{"formula": "monoclinic Ir4Al3Sn3", "sg": "No. 10", "xc": "hybrid DFT (HSE06)", "density of states within about 0.4 eV of the Fermi level [states/eV per atom]": 0.238}
{"formula": "orthorhombic ordered Ta0.75Nb0.25Ni3", "sg": "No. 71", "xc": "DFT (r2SCAN)", "density of states within about 0.4 eV of the Fermi level [states/eV per atom]": 0.434, "energy of mixing from TaNi3 and NbNi3 in the I4/mmm structure [meV/atom]": 0.131}
{"formula": "SnPtS3Te", "sg": "Cm", "xc": "rVV10", "density of states within about 0.4 eV of the Fermi level [states/eV per atom]": 0.233}
{"formula": "hexagonal Hf4ZnC2Sb", "sg": "No. 187", "case": "Ta_Hf (site 1 of 2), 1/16 substitution", "xc": "SOGGA", "density of states within about 0.4 eV of the Fermi level [states/eV per atom]": 0.468}
{"formula": "Pt5S4Se3Te3", "sg": "P3m1", "case": "neutral Te-on-Se antisite (site 1 of 3), 45-atom cell", "xc": "HSE06+D3(BJ)", "density of states within about 0.4 eV of the Fermi level [states/eV per atom]": 0.153}
{"formula": "Ni2Si", "sg": "Pmmn", "case": "neutral Si-on-Ni antisite (13-fold site), 36-atom cell", "xc": "SOGGA11", "density of states within about 0.4 eV of the Fermi level [states/eV per atom]": 0.400}
{"formula": "orthorhombic MgScPt", "sg": "No. 62", "xc": "rev-vdW-DF2", "density of states within about 0.4 eV of the Fermi level [states/eV per atom]": 0.657}
{"formula": "rhombohedral AgIn3Sn2S8", "sg": "No. 160", "case": "Te_S (next to 1 Ag, 2 In and 1 Sn), 1/16 substitution", "xc": "DFT (r2SCAN)", "density of states within about 0.4 eV of the Fermi level [states/eV per atom]": 0.088}
{"formula": "tetragonal ScZrBi", "sg": "No. 139", "case": "Ta_Zr, 1/10 substitution", "xc": "HSEsol", "density of states within about 0.4 eV of the Fermi level [states/eV per atom]": 0.721}
{"formula": "cubic CaPt4Ag", "sg": "No. 216", "case": "Ag_Pt^0, 24-atom simulation cell", "xc": "DFT (r2SCAN)", "density of states within about 0.4 eV of the Fermi level [states/eV per atom]": 0.521}
{"formula": "L12 titanium trialuminide", "case": "Co_Ti, 1/8 substitution", "xc": "hybrid DFT (HSE06)", "density of states within about 0.4 eV of the Fermi level [states/eV per atom]": 0.353}
{"formula": "cubic NbPdCu4", "sg": "No. 216", "case": "V_Pd^0, 24-atom simulation cell", "xc": "hybrid DFT (HSE06)", "density of states within about 0.4 eV of the Fermi level [states/eV per atom]": 0.437}